crystal  space group  case  method  result
TaPt2  Cmcm  -  LDA  calculated energy gap 0.00 eV
Ti2PSe2  -  two-dimensional (2D) nanosheet, 2L, parallel, top-layer Se over bottom-layer P  rVV10  density of electronic states g(E) within roughly 0.2 eV on either side of the Fermi level 0.430 states/eV per atom; interlayer binding energy E_b of the two sheets 0.476 J/m^2